DFT results

Within r2SCAN+rVV10, an isolated slab with 4 metal-atom layers built from bulk P21/c HfO2 in the (111) orientation (bare) (remark: not checked against measurements) is found to have a cation sublattice layer spacing L1–L2 (L1 at the surface, both faces averaged) of 2.804 Å and a cation sublattice layer spacing L2–L3 (L1 at the surface, both faces averaged) of 2.819 Å.
a free-standing (100) film of 6 cation layers cut from polar orthorhombic (Pca21) Hf0.5Zr0.5O2 (polar axis c, Hf and Zr in alternate planes, with 2 NH3 taken up on each face per 26 Å² cell) was studied in r2SCAN+rVV10 (remark: not checked against measurements), where its interplanar spacing of cation planes 1 and 2, indexed from the surface the polarization points toward equals 2.687 Å, its interplanar spacing of cation planes 2 and 3, indexed from the surface the polarization points toward equals 2.645 Å, its interplanar spacing of cation planes 3 and 4, indexed from the surface the polarization points toward equals 2.634 Å, its interplanar spacing of cation planes 4 and 5, indexed from the surface the polarization points toward equals 2.635 Å and its interplanar spacing of cation planes 5 and 6, indexed from the surface the polarization points toward equals 2.640 Å.
Within r2SCAN+rVV10, a Pca2_1 ZrO2 (011) slab in vacuum (8 cation layers) (polar axis c, with 1 HCl taken up on each face per 38 Å² cell) (remark: not checked against measurements; it may have no barrier to the lower form; only metastable) is found to have an interplanar spacing of cation planes 1 and 2, indexed from the surface the polarization points toward of 1.472 Å, an interplanar spacing of cation planes 2 and 3, indexed from the surface the polarization points toward of 1.982 Å, an interplanar spacing of cation planes 3 and 4, indexed from the surface the polarization points toward of 1.734 Å, an interplanar spacing of cation planes 4 and 5, indexed from the surface the polarization points toward of 1.888 Å, an interplanar spacing of cation planes 5 and 6, indexed from the surface the polarization points toward of 1.707 Å and an interplanar spacing of cation planes 6 and 7, indexed from the surface the polarization points toward of 1.934 Å.